First-principles data

Task: estimate the DFT-LDA result for polar orthorhombic (Pca21) ZrO2 ((011) film at +2% biaxial strain) (remark: not checked against measurements).
Answer: εr^S (static, mean) 26.6, film k value (static, out-of-plane, fixed strain) 27.9, mean electronic dielectric constant 5.50, ε11^S (static, a = long axis) 22.9, ε22(0), electronic plus ionic, at fixed strain 28.5 and clamped static relative permittivity along the polar axis c 28.4

Task: estimate the DFT (r2SCAN) result for tetragonal (P42/nmc) ZrO2 with Ca on 9.38% of the cation sites and compensating vacancies on 4.69% of the O sites (stress-free, one quasi-random Zr29Ca3O61 cell) (remark: the same calculation in r2SCAN+rVV10 missed its lab check; the tetragonal cell is distorted, and is tetragonal only on average).
Answer: εr^S (static, mean) 37.6, lowest principal clamped static permittivity ε^S 27.6, intermediate principal static dielectric constant at constant strain 37.7 and highest principal component of the static clamped-strain permittivity 47.7